First-principles data

Q: What does r2SCAN meta-GGA give for V_Ga near the Al2SiO5/GaN(0001) interface (4.1 Å into the GaN from interface 2, the N face, (000-1), of GaN against Al2SiO5, at a site bonded to 4 N) (remark: one site in one model; a metastable level in HSE06; the defect moves or rebonds away from this site; not converged with the cell's size; the same calculation in HSE06 missed its lab check)?
A: The +3/+1 trap level above the GaN valence band edge is 0.32 eV and the +2/+1 trap level above the GaN valence band edge is 0.21 eV.

Q: What does TASK give for an O vacancy with added N near the interface of SiO2 on GaN(1-100) (0.7 Å into the amorphous SiO2 from interface 1) (remark: one site in one model; includes a wider rearrangement of the stack; the same calculation in HSE06 missed its lab check)?
A: The 0/-1 trap level above the GaN valence band edge is 1.11 eV.

Q: What does HSE06 hybrid DFT give for substitutional Ge on the Ga site near the interface of Si3N4 on the polar faces of GaN (3.2 Å into the GaN from interface 1, the Ga face, (0001), of GaN against Si3N4) (remark: one site in one model; a metastable level; this method missed its lab check)?
A: The 0/-1 trap level above the GaN valence band edge is 3.15 eV.

Q: What does HSE06 hybrid DFT give for interstitial H near the HfO2/GaN(0001) interface (5.1 Å into the GaN from interface 2, the N face, (000-1), of GaN against HfO2, bonded to 1 N at charge +1, bonded to 3 Ga at charge -1) (remark: one site in one model; one charge is only metastable; this method missed its lab check)?
A: The +1/0 trap level above the GaN valence band edge is 4.26 eV, the E_C − E_t (+1/0, GaN) is -1.05 eV, the E_t − E_v (+1/0), a-HfO2 is 4.89 eV and the depth of the (+1/0) defect level below the conduction band edge of amorphous HfO2 is 0.66 eV.

Q: What does HSE06 hybrid DFT give for Mg substituting for Ga near the interface of Al2O3 on GaN(0001) (0.6 Å into the GaN from interface 1, the Ga face, (0001), of GaN against Al2O3) (remark: one site in one model; this method missed its lab check)?
A: The 0/-1 trap level above the GaN valence band edge is 0.19 eV.